Q: What does LAK on r²SCAN geometries give for a Ga atom (bonded to 5 O; to 6 O without the defect; 3.73 Å from the defect) at an O vacancy (charge 0; the missing O was bonded to 3 In and 1 Ga; nearest metals Ga at 1.6 Å, In at 1.8 Å, In at 2.6 Å, In at 2.7 Å and Ga at 3.2 Å) in amorphous In-Ga-Zn oxide (In:Ga:Zn = 1:4:1) (remark: such values missed their lab check; a learned potential made the glass)?
A: The ⁷¹Ga C_Q is 17.3 MHz.

Task: estimate the HSE06 on r²SCAN geometries result for a Ga atom (bonded to 5 O at 1.91 to 1.98 Å) in amorphous In-Ga-Zn oxide (In:Ga:Zn = 3:2:1) (defect-free, quenched sample 3) (remark: such values missed their lab check; a learned potential made the glass).
Answer: ⁷¹Ga C_Q 25.5 MHz

Task: estimate the LAK on r²SCAN geometries result for a Ga atom (bonded to 4 O; 2.72 Å from the defect) at interstitial H (charge -1; as H on metal; nearest metals Ga at 1.5 Å, Zn at 2.1 Å, Ga at 2.7 Å, Zn at 2.9 Å and Ga at 3.1 Å) in a-GaZnO (Ga:Zn = 1:1) (remark: such values missed their lab check; a learned potential made the glass; usually not the lowest form at this charge; includes a lasting rearrangement of the glass; the sign means little, as η is near 1).
Answer: ⁷¹Ga C_Q -11.4 MHz

Q: What does HSE06 on r²SCAN geometries give for a Ga atom (bonded to 5 O; 3.52 Å from the defect) at an O vacancy with one H 2.9 Å away (charge -1; as H on metal; the missing O was bonded to 3 Ga; the metals nearest to the vacant site are Ga at 1.6 Å, Ga at 1.6 Å, Ga at 2.1 Å, Ga at 3.4 Å and Ga at 3.4 Å) in a-GaZnO (Ga:Zn = 5:1) (remark: such values missed their lab check; a learned potential made the glass; metals trap two of the electrons)?
A: The ⁷¹Ga C_Q is -8.7 MHz.